Rh2Pt3(110) slab (No. 139), 3.9 Å thick film / r2SCAN+SOC / work function φ: 5.62 eV